First-principles data

Calculations on Ir self-diffusion along the Σ3 (111)[1-10] symmetric tilt grain boundary in fcc Ir with r2SCAN meta-GGA (remark: this method missed its lab check) yield a vacancy formation energy Ev^f (Ir) of 1.36 eV and an E_f(Ir_i) of 9.10 eV.